DFT results

crystal, symmetry, system, functional, result
NbPtS3Se, "Pm, #6", "neutral Pt vacancy defect, supercell of 24 atoms", SCAN+rVV10, density of states N(E) averaged over approximately EF ± 0.4 eV 0.103 states/eV per atom
cobalt nickel indium antimonide (CoNi2InSb), "P-6m2, #187", "(11-20) slab, slab thickness = 6.2 Å", DFT (r2SCAN), average nearest-neighbor distance ⟨dNN⟩ 2.456 Å; slab thickness d between the centres of the outermost atoms 4.368 Å; shortest interatomic distance 2.366 Å
titanium tantalum oxide (TiTaO4), "P21/c, #14", "(001) slab, slab thickness = 10.1 Å", DFT (PBEsol), magnetic moment 0.00 μB/atom
Sc3ZrGe2C2, "P3m1, #156", "Hf-on-Sc substitution (site 1 of 3), substitution level 1/12", DFT (r2SCAN), lattice parameter along the a axis 3.331 Å; c-axis length 13.78 Å; mean dopant–neighbour distance over the 3 closest atoms 2.243 Å; relative change in mean atomic volume -0.308 %